DFT results

Compound & Symmetry & Functional & Electronic part of the relative permittivity at the r²SCAN level \\
\hline
Zn2InAsSe2 & Imm2 & r²SCAN & 8.04 \\
AgCu2TaTe4 & P-42m & r²SCAN & 8.10 \\
Fe3RuS8 & P2/m & r²SCAN & 15.23 \\
Ag4CdP12 & P21/c & r²SCAN & 12.14 \\
C10H17 & P-1 & r²SCAN & 2.76 \\
disodium trisulfide & C2 & r²SCAN & 4.25 \\
Lu2BeO4 & Pnma & r²SCAN & 3.60 \\
TlGaO2 & C2 & r²SCAN & 5.28 \\